Simulation summary

compound  space group  system  functional  remark  result
BaSrRuH6  F-43m  -  Meep, on r2SCAN with the gap of HSE06  -  wire-grid extinction ratio at 193 nm 37.8 dB; wire-grid transmittance at 193 nm 21 %
hafnium tungsten oxide HfW2O8  C2/c  -  Meep, on r2SCAN+U with the gap of HSE06  -  wire-grid extinction ratio at 193 nm 36.9 dB; wire-grid transmittance at 193 nm 24 %
Ga2Ti2TaNbO12  Cmm2  -  Meep, on r2SCAN with the gap of HSE06  -  wire-grid extinction ratio at 193 nm 37.2 dB; wire-grid transmittance at 193 nm 28 %
Li2BaGeS4  I-42m  -  Meep, on r2SCAN with the gap of HSE06  -  wire-grid extinction ratio at 193 nm 45.7 dB; wire-grid transmittance at 193 nm 17 %
Ba4MgSnNb2O12  R-3m  -  Meep, on r2SCAN with the gap of HSE06  -  wire-grid extinction ratio at 193 nm 38.0 dB; wire-grid transmittance at 193 nm 25 %
cobalt manganese oxide CoMn5O4  P4mm  -  Meep, on r2SCAN  -  wire-grid extinction ratio at 193 nm 23.0 dB; wire-grid transmittance at 193 nm 30 %
magnesium zirconium tantalum nitride Mg5ZrTa2N8  P-1  gap: G0W0, wavelength: 193, period: 100, width: 30, height: 150  Meep, on r2SCAN with the gap of G₀W₀@r2SCAN  -  wire-grid extinction ratio at 193 nm 42.1 dB; wire-grid transmittance at 193 nm 27 %
lanthanum magnesium nitride La7Mg2N8  P-3m1  gap: HSE06, wavelength: 193, period: 100, width: 30, height: 150  Meep, on PBEsol  -  wire-grid extinction ratio at 193 nm 34.8 dB; wire-grid transmittance at 193 nm 26 %
copper iron sulfide CuFe2S3  Cmc2_1  gap: HSE06, wavelength: 193, period: 100, width: 30, height: 150  Meep, on r2SCAN  -  wire-grid extinction ratio at 193 nm 36.4 dB; wire-grid transmittance at 193 nm 28 %
gadolinium ruthenium nitride Gd2RuN3  Immm  -  Meep, on r2SCAN  -  wire-grid extinction ratio at 193 nm 34.6 dB; wire-grid transmittance at 193 nm 25 %
Pd2OCl2  I4_1/amd  -  Meep, on r2SCAN with the gap of HSE06  -  wire-grid extinction ratio at 193 nm 41.0 dB; wire-grid transmittance at 193 nm 27 %
yttrium rhodium oxide YRhO3  Pnma  -  Meep, on r2SCAN with the gap of HSE06  -  wire-grid extinction ratio at 193 nm 32.3 dB; wire-grid transmittance at 193 nm 28 %
yttrium tungsten oxide Y2WO6  P321  gap: HSE06, wavelength: 193, period: 100, width: 30, height: 150  Meep, on r2SCAN with the gap of HSE06  -  wire-grid extinction ratio at 193 nm 34.1 dB; wire-grid transmittance at 193 nm 27 %
Pd12O6BrCl11  P2_1  -  Meep, on r2SCAN with the gap of HSE06  -  wire-grid extinction ratio at 193 nm 46.7 dB; wire-grid transmittance at 193 nm 28 %
BaZnOSe  R3m  -  Meep, on r2SCAN with the gap of HSE06  -  wire-grid extinction ratio at 193 nm 37.0 dB; wire-grid transmittance at 193 nm 24 %
mercury tantalum tungsten sulfide Hg3TaW2S6  Amm2  gap: HSE06, wavelength: 193, period: 100, width: 30, height: 150  Meep, on r2SCAN+rVV10  -  wire-grid extinction ratio at 193 nm 25.6 dB; wire-grid transmittance at 193 nm 29 %
copper ruthenium oxide CuRu3O12  R3c  -  Meep, on r2SCAN+U with the gap of HSE06  -  wire-grid extinction ratio at 193 nm 13.2 dB; wire-grid transmittance at 193 nm 27 %
Co-Ru compound CoRu  Pmma  gap: HSE06, wavelength: 193, period: 100, width: 30, height: 150  an index that was given by hand  with an index that was given by hand  wire-grid extinction ratio at 193 nm 30.1 dB; wire-grid transmittance at 193 nm 27 %; film's refractive index n at 193 nm 2.04; film's extinction coefficient k at 193 nm 1.47
lanthanum iodide LaI2  I4/mmm  -  Meep, on r2SCAN  -  wire-grid extinction ratio at 193 nm 25.8 dB; wire-grid transmittance at 193 nm 29 %
Al2Ti2TaNbO12  Cm  -  Meep, on r2SCAN with the gap of HSE06  -  wire-grid extinction ratio at 193 nm 42.3 dB; wire-grid transmittance at 193 nm 27 %
La4SbO3SeF  P2  gap: HSE06, wavelength: 193, period: 100, width: 30, height: 150  Meep, on r2SCAN with the gap of HSE06  -  wire-grid extinction ratio at 193 nm 28.6 dB; wire-grid transmittance at 193 nm 28 %
ordered BaSrAlTa0.5Nb0.5O6  Pmmm  -  Meep, on r2SCAN with the gap of HSE06  -  wire-grid extinction ratio at 193 nm 40.1 dB; wire-grid transmittance at 193 nm 27 %
Bi2S3  Pnma  -  Meep, on r2SCAN with the gap of HSE06  -  wire-grid extinction ratio at 193 nm 14.6 dB; wire-grid transmittance at 193 nm 30 %
Ba(O2)3  C2/c  -  Meep, on r2SCAN with the gap of HSE06  -  wire-grid extinction ratio at 193 nm 8.8 dB; wire-grid transmittance at 193 nm 58 %